V$_2$Fe$_3$Al$_3$ (Immm, No. 71) by r2SCAN meta-GGA → nearest neighbours (V–Fe) 2.40 Å, nearest neighbours (Fe–Al) 2.49 Å
Co$_8$Si (I4/mmm, No. 139) by r2SCAN meta-GGA → net moment 1.54 μB/atom
Sn$_3$GeSe$_4$ (Pm, No. 6), 119Sn nuclear gamma resonance (NGR) spectrum by r²SCAN+rVV10 → mean isomer shift against CaSnO3 or SnO2 3.29 mm/s
Hf$_3$Ti$_3$Al$_2$ (Pmmm, No. 47) by r2SCAN meta-GGA → volume 18.4 Å³/atom
Mo(O$_2$)F$_5$ (Immm, No. 71) by r²SCAN+rVV10 → volume 15.1 Å³/atom
TbCuAl (P-62m) by r2SCAN meta-GGA → resistivity times mean free path along worst axis 19.7 ×10⁻¹⁶ Ω m²
Ba$_3$Ag$_2$Ga$_4$ (C2/m, No. 12) by r2SCAN meta-GGA → nearest neighbours (Ga–Ga) 2.47 Å, nearest neighbours (Ag–Ga) 2.67 Å, nearest neighbours (Ba–Ag) 3.51 Å
C$_3$N$_3$Cl$_3$ (cyanuric chloride) (C2/c, No. 15) by r²SCAN + spin-orbit coupling → valence spin splitting 0.00 meV, valence spin splitting coefficient α 0.00 eV Å, conduction spin splitting 0.00 meV, conduction spin splitting coefficient α 0.00 eV Å